{"formula": "hydroxylated α-cristobalite SiO2(101) (single silanols, 4.9 OH/nm²)", "case": "N atom (in C8H22HfN3; bonded to 2 C and Hf; one of 2 alike) of the adsorbed product of the step O-Hf(NEt2)3* + NH3 → O-Hf(NH2)(NEt2)2* + HNEt2 (earlier: Hf(NEt2)4 binds at O-H and loses NEt2 as HNEt2), surface concentration Γ = 0.61 nm⁻²", "xc": "PBEsol ΔSCF on r2SCAN+rVV10 geometries", "remark": "not checked against measurements; the product may have lower forms", "N 1s binding energy shift with respect to N bonded to 2 C and Hf in gas-phase tetrakis(diethylamido)hafnium [eV]": 0.15}
{"formula": "bare, unpassivated (-111) surface of the monoclinic polymorph of HfO2", "case": "N atom (in C8H24N4Ta; bonded to 2 C and Ta; N-C 1.46 Å, N-Ta 1.99 Å) of the adsorbed product of the step Ta(NMe2)5 → Ta(NMe2)4* + NMe2*, surface concentration Γ = 0.76 nm⁻²", "xc": "HSE06 ΔSCF on r2SCAN+rVV10 geometries", "remark": "not checked against measurements; the product may have lower forms", "N 1s binding energy shift with respect to N bonded to 2 C and Ta in gaseous pentakis(dimethylamido)tantalum, average of 5 such atoms [eV]": 0.91}